formula, system, theory, remark, "log10(equilibrium coverage) of the molecularly adsorbed species at 250 °C, as a fraction of sites and with reactions neglected"
bare TiN(100) slab, "bis(ethylbenzene)molybdenum adsorbed on a full inhibitor layer of acetylacetone (enol) (bound by Hacac → C5H7O2* + ½ H2; 3.4 per nm²), at a gas pressure of 10 Pa, in a 1.78 nm² simulation cell", transition-state theory on r²SCAN+rVV10, not checked against measurements; with estimated vibrations, -8.9